Computed values

Q: What does HSE06 ΔSCF on r²SCAN+rVV10 geometries give for a surface Hf atom (bonded to 6 O, and to N of the adsorbate; 0.8 Å below the adsorbate-free surface's top heavy atom; one of 2 alike) beside intact adsorbed SiH2(NHtBu)2 on clean m-HfO2(-111) (surface coverage 0.76 nm⁻²) (remark: its lab check passed, but had no case like this; its calibration, in a metal, may not carry over; at best metastable, as a reacted form is lower; less sure for a transition metal in a compound)?
A: The BE(Hf 4f7/2) relative to E_vac of the surface prior to adsorption (single-line experimental calibration) is 21.52 eV.